MoNb3O12PbRb(11-20) slab (space group R3m), a different cut by r2SCAN meta-GGA -> surface energy 0.44 J m-2
ordered BiBr2.5Cl0.5(10-2) slab (space group Pm) by r²SCAN+rVV10 (remark: perhaps lowered by a distortion) -> surface energy 0.21 J m-2
CaCd2(O2)3 (space group Pbca), (001) surface by r2SCAN meta-GGA -> surface energy 0.69 J m-2
BeIn2SnAs2P2 (space group Fmm2), (001) surface by r2SCAN meta-GGA -> surface energy 0.83 J m-2
triclinic O3W(100) slab by r2SCAN meta-GGA -> surface energy 1.00 J m-2
Br3Cl3GeHf(10-14) slab (space group R3) by r2SCAN meta-GGA -> surface energy 0.10 J m-2
Be2CaPt2(105) slab (space group I4/mmm) by r2SCAN meta-GGA -> surface energy 1.44 J m-2
O5P2(110) slab (space group C2/c) by DFT (PBEsol) -> surface energy 0.57 J m-2
BaLa3O13SbSi3(11-1) slab (space group P21) by r2SCAN meta-GGA -> surface energy 0.96 J m-2
CsKSb(10-17) slab (space group R-3m) by r²SCAN+rVV10 -> surface energy 0.33 J m-2
Hf2TaPt6 (space group Cmcm), (110) surface by r2SCAN meta-GGA -> surface energy 1.82 J m-2
CaZn9Si2 (space group I41/amd), (101) surface by r2SCAN meta-GGA -> surface energy 0.65 J m-2
Ca2Fe3O24P6Sb(2-1-16) slab (space group R3) by r²SCAN+U (remark: perhaps lowered by a distortion) -> surface energy 0.88 J m-2
Mo3O12Y2(110) slab (space group C2/c) by r2SCAN meta-GGA -> surface energy 0.51 J m-2
wurtzite AlSb(21-30) slab by r2SCAN meta-GGA -> surface energy 0.59 J m-2
FOY(011) slab (space group P2/c) by r2SCAN meta-GGA (remark: may be polar) -> surface energy 1.21 J m-2